DFT results

Task: estimate the DFT (r2SCAN) result for the Ca₃Mn–a-SiO₂ interface (remark: a learned potential made the glass).
Answer: effective work function 3.000 eV and vacuum WF of the gate electrode with the dielectric removed 2.722 eV

Q: What does r2SCAN+rVV10 give for Pm-3m ZrRh3(110) on P63/mcm Hf5Si3(10-10)?
A: The work of separation is 5.72 J m⁻², the closest atomic contact across the interface is 2.30 Å and the contact potential difference Φ(ZrRh₃) − Φ(Hf₅Si₃) is 0.65 eV.